as-grown Si:Ga (Ga concentration 10^19.8 cm⁻³, growth at 1200 °C)
functional: our DFT code (r2SCAN)
log10 hole carrier concentration (cm-3): 19.80
solute supersaturation Δμ: -0.358 eV

rhombohedral mercuric fluorosilicate [R$\bar{3}$]
functional: r²SCAN
average volume per atom: 12.4 Å^3/atom

In$_4$As$_3$P as modeled
functional: VASP (mBJ)
base-10 logarithm of the direct electron Auger coefficient: -28.84 cm⁶/s
log₁₀ C$_{hhe}$ (direct): -28.20 cm⁶/s
height of the lowest side valley (X or L): 0.935 eV

monoclinic Cu$_2$ZrCl$_6$ [C2]
functional: r²SCAN
net magnetic moment μ: 0.00 μB/atom

tetragonal ThGeS [P4/nmm]
functional: r²SCAN
net magnetic moment μ: 0.00 μB/atom

orthorhombic LaMo$_2$As$_2$ [Immm]
functional: r²SCAN
crystal density: 7.87 g/cc
E$_{compound}$ − E$_{competing}$ phases: 236 meV atom⁻¹
cohesion energy: 4.83 eV atom⁻¹
DOS at the Fermi level: 0.53 per eV per atom

monoclinic AcThB$_2$C$_2$ (100) [C2/m]
functional: r²SCAN
E$_{vac}$ − E$_F$: 2.82 eV

CoSn-type PtTl, compare: structure
functional: DFT-LDA
DFT-LDA bandgap E$_g$: 0.00 eV

monoclinic HfZr$_2$ (201) [C2/m]
functional: r²SCAN
E$_{vac}$ − E$_F$: 3.14 eV

20-µm-thick 4H-B$_4$AsP$_3$ layer with a doping concentration of 7 × 10¹⁵ cm⁻³
functional: VASP (mBJ)
remark: an upper limit
common logarithm of the tunnelling current at the onset of breakdown: -20 A/cm²

orthorhombic La$_2$Rh$_2$Pb [Cmmm]
functional: r²SCAN
net magnetic moment μ: 0.00 μB/atom

matlockite-type europium(III) oxychloride
functional: r²SCAN
remark: the magnetic order is undecided
net magnetic moment μ: 2.00 μB/atom